Computed values

Formula, Space group, Case, Method, Result
In4SeS3, P1, +0.75% biaxial strain in the (001) plane, PET-OMAD-S+D3(BJ) (machine-learned potential), V/N 22 A^3/atom
SnFeSr2O6, P4/mmm, -, PBEsol, total magnetic moment per atom 0.3 μB per atom
Pd2PtVSi4, Pm, -, PBE, electronic density of states near the Fermi level (within about 0.2 eV) 0.590 states/eV per atom
NbTa3C4, Pmmm, "uniaxial strain ∥ [001]: +1.5%, transverse dimensions constant", PET-MAD-S 1.6 (machine-learned potential), E_strained − E_unstrained 3.114 meV/atom; stress along the uniaxial loading direction (positive for tension) 5.935 GPa
TiNbCu2, P4mm, -, r2SCAN, electronic density of states near the Fermi level (within about 0.2 eV) 0.465 states/eV per atom; mean carrier speed at the Fermi energy 3.833 10⁵ m/s
Mo2WTaS8, Pmm2, [100] axis strained uniaxially by +1.2%, GFN1-xTB (tight binding), V/N 17 A^3/atom
CuPbK2Br6, Fm-3m, -, PBEsol, formation energy from the elements -1.2 eV per atom
MnSr2S4, I4/mmm, "biaxial ε_∥ = +2.4%, (001) plane", PBEsol, electronic density of states near the Fermi level (within about 0.2 eV) 0.501 states/eV per atom; spin polarisation near the Fermi level 22.31 %; maximum site-projected spin moment 3.060 Bohr magnetons; mean biaxial stress (tension positive) 2.175 GPa
Ga2SrLi2, I4/mmm, "biaxial ε_∥ = +3%, (001) plane", PBE, electronic density of states near the Fermi level (within about 0.2 eV) 0.319 states/eV per atom; E_strained − E_unstrained 6.780 meV/atom; mean biaxial stress (tension positive) 1.544 GPa
WN, P63/mmc, "biaxial ε_∥ = -3%, (0001) plane", PBE, calculated band gap 0.0 eV
AlRuBi2O6, R3, lattice fixed to that of Bi2RuScO6, rSCAN, total magnetic moment per atom 0.1 μB per atom
Ni4WNb3Si4, Pm, "(001)-plane biaxial strain: -2.4%, cell clamped out of plane", PBEsol, electronic density of states near the Fermi level (within about 0.4 eV) 0.556 states/eV per atom; E_strained − E_unstrained 27.65 meV/atom; mean biaxial stress (tension positive) -14.56 GPa